DFT results

Formula & System & Functional & min. Hirshfeld spin on one F atom & Maximum Hirshfeld Nα − Nβ on one F atom \\
\hline
gaseous Nb(iPr)F4⁻ & doublet, anion of: tetrafluoro(isopropyl)niobium & ωB97X-D3(BJ) & 0.01 & 0.06 \\